DFT results

Al₂Se₂Te (R3m) by rev-vdW-DF2 -> DOS within ~0.2 eV of EF 0.212 states/eV per atom